trigonal VInSbF6 (P3, No. 143), +1% biaxial strain in the (0001) plane | r2SCAN+rVV10 | computed E_g 1.31 eV
monoclinic Na2GeSeTe (P21/m, No. 11) | HSE06 hybrid DFT | computed E_g 1.27 eV
cubic VFeSb (F-43m, No. 216), +0.5% uniaxial strain along [001] | WC | volume per atom 15.7 Å3/atom
hexagonal NbCu2 (P6/mmm, No. 191) | WC | formation energy -0.03 eV/atom
L12 TiCo3 (Pm-3m, No. 221), -2.4% biaxial strain in the (110) plane | DFT-LDA (remark: doubtful: the cells may be in different spin or electronic states, so their differences needn't come from the stated change) | D(E) averaged from about 0.2 eV below to about 0.2 eV above E_F 1.443 states/eV per atom | mean Fermi speed 2.306 10⁵ m/s | spin polarization near E_F -12.99 %
Sc2S3 (C2/m) | DFT (PBEsol) (remark: doubtful) | ε(0) 20.6
monoclinic CuAgGa2O4 (P2/m, No. 10) | r2SCAN meta-GGA | volume per atom 11.5 Å3/atom
ZrCuGaAl (Pmmm) | DFT (PBEsol) (remark: without LO-TO splitting) | top zone-centre optical mode 338 cm^-1